DFT results

Within rVV10, ordered TaSnS3Te0.5Se0.5 [P3m1] is found to have a DOS within ~0.4 eV of EF of 0.371 states/eV per atom.
Within PBEsol, MnNbN [I4_1md] (+2% biaxial strain in the (001) plane) is found to have a DOS within ~0.2 eV of EF of 0.581 states/eV per atom, a maximum local spin moment of 1.980 μB, an energy relative to the unstrained structure of 11.31 meV/atom and a mean in-plane stress σ∥ (positive = tensile) of 7.711 GPa.
TiCe [R-3m] was studied in LDA (remark: doubtful: it includes the strain energy of another functional's geometry), where its formation energy equals 0.27 eV/atom.
Within r2SCAN, Ni4Mn3CaO12 [Im-3] is found to have a net magnetization of 0.75 μB/atom.